{"formula": "(101̄0) facet of LaCl₃", "case": "reaction La* + 3 Cl* + 3 C2H6(g) → La vacancy + La(C2H5)3(g) + 3 HCl(g) at a top La atom (originally bonded to 8 Cl), 1.96 nm² cell", "xc": "rev-vdW-DF2//r2SCAN+rVV10", "remark": "r2SCAN+rVV10 missed its lab check on which materials etch", "total reaction energy per atom removed [eV]": 12.43}
{"formula": "non-crystalline GeO₂", "case": "reaction Ge-O + HBr → Ge-Br + H-O of one molecule with one Ge-O bond, at one 1.74 Å bond picked as typical, with the attacked Ge bonded to 4 O, and the leaving O to 2 Ge at an angle of 127° to the bond", "xc": "rev-vdW-DF2 on r2SCAN+rVV10 geometries", "remark": "barely checked against measurements; a learned potential made the glass; probably about 0.2 eV too low, to judge by coupled cluster on molecules; the attacked bond doesn't fully break; a higher saddle may lie on the way", "energy of the transition state with respect to the separated reactants (free molecule and glass) [eV]": 0.70, "activation barrier ΔE‡ referenced to the molecule's most stable precursor state at the bond [eV]": 1.16}
{"formula": "W", "sg": "Im-3m", "case": "V on W's site at the 1/2⟨111⟩ edge dislocation, Burgers vector 1/2⟨111⟩, line along ⟨112⟩, glide plane (110), one defect per 7.7 Å of line", "xc": "RPBE on PBEsol geometries", "remark": "the same calculation in r2SCAN missed its lab check", "binding energy to the dislocation (positive = attractive) [eV]": 0.37}
{"formula": "reaction Ru(CO)4* → Ru(CO)3* + CO* on Ru/Si-terminated CsCl-type RuSi(110) precovered with 4.1 I per nm²", "case": "0.97 nm² cell", "xc": "r2SCAN+rVV10//rev-vdW-DF2", "remark": "the same calculation in rev-vdW-DF2 missed its lab check on clean surfaces' barriers; the saddle has no imaginary mode on a rigid slab; the saddle is mainly another motion than the bond's breaking", "activation energy (E_a) relative to the adsorbed reactant state [eV]": 0.40, "TS energy vs. gas-phase reactant [eV]": -2.22}
{"formula": "aluminium nitride", "case": "defect pair of a missing N atom and a Ge atom occupying an Al lattice site, net spin 0 μB at charge 0 and 1 μB at charge -1, in a metastable form at charge 0", "xc": "DD-r2SCAN", "remark": "one charge is never the lowest (negative U); from an extrapolated curve; such barriers missed their lab check, and real ones can be far lower", "electron capture barrier E_b (classical, CCD, initial charge state q = 0) [eV]": 0.12}
{"formula": "(Er, H) co-doped rutile TiO₂ (1 Ti-site Er and 1 interstitial H in 16 f.u.)", "case": "lowest arrangement found, stress-free, space group P1, the ideal rutile cell's axes a ≤ b, single domain at 0 K and fixed strain", "xc": "r2SCAN+rVV10 with PBEsol's Born charges and ε∞", "remark": "this method missed its lab check; the rutile cell can't hold a distortion that may lower it; the cell is polar, so this may be a frozen ferroelectric's response; undoped rutile TiO2 comes out much too soft", "c-axis relative permittivity between −1 and +1 MV/cm": 264, "electric polarisation induced by a 1 MV/cm field in the less polarisable sense of the c axis [μC/cm2]": 17.40, "stored energy density at 1 MV/cm along c (stiffer field polarity) [J/cm³]": 7.69, "field-induced polarisation along c at 1 MV/cm, softer sense [μC/cm2]": 29.21, "stored energy density at 1 MV/cm along c (softer field polarity) [J/cm³]": 11.38}
{"formula": "HfN", "sg": "Fm-3m", "case": "Rh migration by the vacancy mechanism, on Hf's site, paired with a vacancy of Hf", "xc": "RPBE on r2SCAN geometries", "remark": "not checked against measurements", "E_b(solute–vacancy), with E_b > 0 for attraction [eV]": -0.06}
{"formula": "B-segregated Ir(111)/wz-AlN(0001̄) coincidence interface, N-terminated", "case": "one solute atom per 0.77 nm², matched at 4:3 surface cells, rotated by 30°, AlN strained by 1% and 1%", "xc": "DFT-PBEsol", "remark": "the same calculation in r2SCAN missed its lab check; an idealized interface, with no sites tried inside the AlN; the fracture surfaces are metastable", "Rice-Wang change in cleavage work per impurity atom (negative when embrittling), impurity left on the Ir side of the cleaved interface [eV]": -0.60}
{"formula": "gaseous NbPhF4⁺", "case": "doublet, cation of: tetrafluoro(phenyl)niobium", "xc": "ωB97X-D3(BJ)", "spin population (Hirshfeld) of each fluorine atom": 0.00}
{"formula": "H:Si₀.₅Ge₀.₅(100)-2×1 with both atoms of every dimer singly H-terminated", "case": "band of the symmetric C-H stretch of CH3 bonded to Si (3 modes per cell) at the reacting site after the step Si-H* + SiMe3(NMe2) → Si-SiMe3* + HNMe2, 1.2 nm² cell", "xc": "r2SCAN+rVV10", "remark": "not checked against measurements; one random arrangement of the alloy; the product may have lower forms", "surface-normal component of the infrared intensity per cell [km/mol]": 6.4}
{"formula": "Ruddlesden-Popper form of Ba₃Hf₂O₇", "case": "(001) film at -2% biaxial strain, space group Ccce", "xc": "DFT-PBEsol", "remark": "not checked against measurements", "lowest zone-centre optical mode frequency (24-atom cell, LO–TO splitting neglected) [cm-1]": 61, "Gamma-point frequency of the top optical branch (24-atom cell, nonanalytic term omitted) [cm-1]": 851}
{"formula": "SiF₂CH₃* → SiFCH₃* + F* on Si-terminated HfSi(210) (b < c < a)", "xc": "rev-vdW-DF2", "d_TS(Si-F), breaking bond [Å]": 2.37, "modulus of the imaginary harmonic frequency of the transition structure on a rigid slab [cm-1]": 145, "transition-state net Bader charge of the adsorbate [e]": -0.87, "ZPE correction to E_a,fwd [eV]": -0.02}
{"formula": "beta-Ga2O3", "sg": "C2/m", "case": "Mo on Ga's site, tetrahedral Ga site, charge +1, 2 unpaired electrons, no free-carrier scattering, 1e20 defects/cm³, averaged over directions", "xc": "r2SCAN + T-matrix and Boltzmann transport", "remark": "this method missed its lab check on dopants that give free carriers; the defect's scattering is probably a little low; leaves out scattering by the defect's spin or reorientation", "lattice thermal conductivity κ_L at 300 K including only the force-constant perturbation of the defect [W m-1 K-1]": 13.4}
{"formula": "amorphous indium gallium oxide with an atomic In:Ga ratio of 1:2", "case": "Ga atom (bonded to 5 O; 3.48 Å from the defect) at an O vacancy holding one H (charge -1; as H on metal; the missing O was bonded to 1 In and 3 Ga; nearest metals Ga at 1.7 Å, Ga at 1.9 Å, Ga at 2.2 Å, In at 2.5 Å and Ga at 3.4 Å)", "xc": "HSE06 on r2SCAN geometries", "remark": "such values missed their lab check; a learned potential made the glass; it may ionize in a larger cell; metals trap two of the electrons, and in HSE06 such forms are almost never as stable as charge +1", "NQCC C_Q for Ga-71 [MHz]": 20.3}
{"formula": "amorphous SiO2 with 4.1 OH per nm²", "case": "band of the bend of CH bonded to two C and Ru (mixed with the C-C stretch of CH bonded to two C and Ru; the highest in wavenumber of 3 such; 2 modes per cell) at the reacting site before the step O-H* + O-Ru(EtCp)* → (O)2Ru* + EtCpH (earlier: Ru(EtCp)(dmpd) binds at O-H and loses dmpd as Hdmpd; dmpd = 2,4-dimethylpentadienyl), 1.5 nm² cell", "xc": "DFT-PBEsol", "remark": "such values missed their lab check in r2SCAN+rVV10; one small patch, and a learned potential made the glass", "harmonic freq. (intensity-weighted avg.) [cm-1]": 1193}
{"formula": "bare RuAl(110)", "case": "ordered monolayer of the thiol C12H23F3S (R-SH → RS* + ½ H2, R = 12,12,12-trifluorododecyl), 3.99 molecules per nm², 1 per cell", "xc": "BEEF-vdW on rev-vdW-DF2 geometries", "remark": "not checked against measurements; r2SCAN+rVV10's magnetism here may be an artefact", "energy change per molecule on reaction of the gas with the uncoated surface (negative if energy is released) [eV]": -2.67, "work function Φ of the uncoated substrate [eV]": 4.91}
{"formula": "β-Si₃N₄(0001) with 6.0 NH₂/nm² and 6.0 NH/nm², then 5.3 HCl/nm² added", "case": "one impact of a neutral 25 eV Ar atom, incident along the normal, aimed at a point 0.1 Å from the highest Si atom, on a line that passes 1.22 Å from H 4.1 Å above the top and 0.33 Å from H 3.1 Å above the top, slab at 0 K", "xc": "r2SCAN molecular dynamics", "remark": "not checked against measurements; a longer run might end differently; an atom too slow to escape was removed all the same; one trajectory, not a mean", "N_broken, slab bonds still broken between remaining atoms after relaxing": 0.00, "number of bonds newly made in the slab between the atoms left, after relaxation": 0.00}
{"formula": "amorphous 10:1:1 indium-gallium-zinc oxide", "case": "O atom (bonded to 3 In; 3.05 Å from the defect) at an O vacancy holding one H (charge +1; as H on metal; the missing O was bonded to 3 In and 1 Ga; nearest metals Ga at 1.9 Å, In at 2.3 Å, In at 2.5 Å, In at 2.8 Å and In at 3.5 Å)", "xc": "HSE06 on r2SCAN geometries", "remark": "such values missed their lab check; a learned potential made the glass", "C_Q(¹⁷O) [MHz]": 6.45}
{"formula": "HCHO(ads) → HCO(ads) + H(ads) on acetylacetonate-covered Rh(111) (1.9 ligands/nm²)", "case": "1.57 nm² cell, acac: acetylacetonate", "xc": "rev-vdW-DF2", "remark": "this method missed its lab check on clean surfaces' barriers; any barrier to entering the layer is left out", "TS energy vs. gas-phase reactant [eV]": -0.99}
{"formula": "gaseous AsOF", "case": "name: fluorooxoarsenic", "xc": "binary-encounter-Bethe (BEB) theory on G0W0 levels//ωB97X-D3(BJ)", "remark": "not checked against measurements", "electron-impact ionization rate constant (Maxwellian EEDF, T_e = 2 eV) [m³/s]": 5.7e-17, "electron-impact ionization rate constant (Maxwellian EEDF, T_e = 3 eV) [m³/s]": 6.4e-16, "electron-impact ionization rate constant (Maxwellian EEDF, T_e = 5 eV) [m³/s]": 5.3e-15, "electron-impact ionization rate constant (Maxwellian EEDF, T_e = 10 eV) [m³/s]": 3.3e-14}
{"formula": "the first transition state in the aqueous cleavage of the Si-N bond of Si(NH2)F2-N(SiH3)2 (a cluster model of silicon nitride) by HF2⁻ with NH4⁺", "case": "3 further explicit waters, etchant at 1 mol/L, its parts already together, associative path; at this point: Si-F forms and H transfer", "xc": "B3LYP-D4/C-PCM", "Si–N_LG distance (LG: leaving group) [Å]": 1.707, "magnitude of the imaginary frequency ν‡ [cm-1]": 114, "bond-forming Si–F distance [Å]": 2.401, "∠(incoming group···central atom–leaving group) [deg]": 82}
{"formula": "4H-carborundum", "case": "defect pair of a Ti atom occupying a Si lattice site and an O atom occupying a C lattice site, 4H polytype, charge +1, spin 1/2, on the hexagonal site of C and the quasi-cubic site of Si, about Cs symmetry, nucleus: C with 3 Si at 1.85 to 1.86 Å and 1 Ti at 2.14 Å, 2.14 Å from the atom with the most spin", "xc": "r2SCAN on HSE06 geometries", "remark": "in a test radical the isotropic part was over 25% off the all-electron value", "isotropic ¹³C hyperfine coupling constant [MHz]": -14.4, "dipolar ¹³C hyperfine coupling constant T (A∥ = a_iso + 2T) [MHz]": -0.78}
{"formula": "bare α-Al2O3(0001)", "case": "surface O atom (bonded to 3 Al, and to Ti of the adsorbate; level with the adsorbate-free surface's top heavy atom; O-Al 1.83 to 2.09 Å, O-adsorbate Ti 1.98 Å; one of 2 alike) beside intact adsorbed TiI4, coverage 0.73 per nm²", "xc": "r2SCAN ΔSCF on r2SCAN+rVV10 geometries", "remark": "its lab check passed, but had no case like this; partly dissociated, with a bond stretched by over 18%; at best metastable, as a reacted form is lower", "O 1s BE (vs. E_vac of the adsorbate-free surface, one-point calibration to experiment) [eV]": 536.19, "O 1s core-level shift with respect to the substrate line [eV]": 0.85, "initial-state component of the O 1s binding energy shift with respect to the substrate line [eV]": 1.42, "O 1s XPS shift due to final-state effects, measured from the substrate's own peak [eV]": -0.57}
{"formula": "Ge (Fd-3m) doped with 1.56 at.% substitutional Zn (6.8×10²⁰ cm⁻³)", "case": "periodic array of neutral dopants, at the undoped r2SCAN lattice, no spin-orbit coupling, conduction band edge taken at L", "xc": "HSE06 on r2SCAN geometries", "remark": "not checked against measurements; the Fermi level is uncertain", "E_VBM − E_F [eV]": 0.455, "E_C − E_F [eV]": 1.028}
{"formula": "diffusion of the N self-interstitial along the Σ17 (410)[001] symmetric tilt grain boundary in rock-salt TiN", "xc": "DFT-r2SCAN", "remark": "not checked against measurements", "migration barrier along [001] [eV]": 0.88}
{"formula": "polar orthorhombic (Pca21) Hf0.5Zr0.5O2 with Zn on 3.12% of the cation sites and compensating vacancies on 1.56% of the O sites", "case": "(111) film at -2% biaxial strain, one quasi-random Zr16Hf15ZnO63 cell", "xc": "r2SCAN+rVV10", "mean Bader net atomic charge on zinc [e]": 1.38}
{"formula": "manganese at the coincidence-lattice interface of rhodium (111) with the nitrogen-terminated (111) face of TiN", "case": "one solute atom per 1.00 nm², matched at 16:13 surface cells, rotated by 13.9°, TiN strained by -0.4% and -0.4%", "xc": "DFT-r2SCAN", "remark": "this method missed its lab check; an idealized interface, with no sites tried inside the TiN; the host has moments that may be an artifact", "Rice-Wang ΔW_sep per solute, solute retained on the cleaved TiN surface (< 0 embrittling) [eV]": -0.08, "solute-induced change in the work of separation per unit area, with the solute left on the TiN fracture surface [J m-2]": -0.01}
{"formula": "gallium monoarsenide", "case": "defect pair of antisite Ga on the As sublattice and a B atom occupying a Ga lattice site, charge +1, spin 1/2, about Cs symmetry", "xc": "r2SCAN on HSE06 geometries", "remark": "probably depends on the cell's size", "total spin population on the As atoms [electrons]": 0.43, "total spin population on the B atoms [electrons]": -0.01, "total spin population on the Ga atoms [electrons]": 0.57}
{"formula": "monoclinic HfO2", "sg": "P21/c", "case": "S on O's site next to interstitial F, charge 0, spin 1/2, on the O site with 3 Hf at a mean 2.08 Å, about C1 symmetry, nucleus: S with 3 O at 2.24 to 2.53 Å, 4 Hf at 2.45 to 2.64 Å and 1 F at 2.54 Å, part of the defect and with the most spin", "xc": "PBEsol on HSE06 geometries", "remark": "this charge is never the stable one", "³³S quadrupolar coupling constant C_Q [MHz]": -26.4, "local spin population from Voronoi analysis [electrons]": 0.467}
{"formula": "hafnium(IV) silicate", "sg": "I4₁/amd, #141", "case": "Rh atom occupying a Si lattice site", "xc": "DD-RSH-CAM", "remark": "a further charge may be stable", "lowest stable net charge [e]": -5}
{"formula": "added Li atom in a-GeS₂", "case": "charge +1, Fermi level at mid-gap, mean over cells' lowest sites", "xc": "r2SCAN+rVV10 on r2SCAN geometries", "remark": "not checked against measurements; a learned potential made the glass; the guest binds to a flaw of the glass in some cells; the glass settled further in some cells", "solution energy relative to bulk Li [eV]": -1.80, "formation energy with μ_Li set to the energy of an isolated Li atom [eV]": -3.42}
{"formula": "gaseous BMe(NH2)", "case": "name: amido(methyl)boron", "xc": "G0W0@ωB97X-D3(BJ)//ωB97X-D3(BJ)", "remark": "not checked against measurements", "E_B of occupied level 1 (numbered from the HOMO, degenerate levels grouped) [eV]": 7.6, "E_B of occupied level 2 (numbered from the HOMO, degenerate levels grouped) [eV]": 11.2, "E_B of occupied level 3 (numbered from the HOMO, degenerate levels grouped) [eV]": 12.7, "E_B of occupied level 4 (numbered from the HOMO, degenerate levels grouped) [eV]": 13.0, "E_B of occupied level 5 (numbered from the HOMO, degenerate levels grouped) [eV]": 14.2, "E_B of occupied level 6 (numbered from the HOMO, degenerate levels grouped) [eV]": 14.4}